Computed values

* (100) face of Cu2O with 5.6 bridging OH groups per square nanometer, as a model of natively oxidized copper, against amorphous SiO2 with 4.1 OH groups per square nanometer, initial uptake of bis(acetylacetonato)dicarbonylruthenium with no inhibitor, precursor at 10 Pa: transition-state theory on HSE06-D3(BJ)//r²SCAN+rVV10 (no better than guessing on published processes) (remark: r2SCAN+rVV10 missed its lab check on sticking probabilities; first steps on ideal surfaces, not a film's selectivity; one patch of a glass that a learned potential made; the slab has a lower form; this approach missed its lab check on selectivity; uptake on SiO2 is rough; uptake on oxidised Cu is rough) decades of uptake selectivity, oxidised Cu over SiO2, at 250 °C 2.5, decades of uptake selectivity, oxidised Cu over SiO2, at 350 °C 1.3